DFT results

monoclinic Ga3Al2InSe5S in Cm, no. 8; rev-vdW-DF2; E_form -0.6 eV atom⁻¹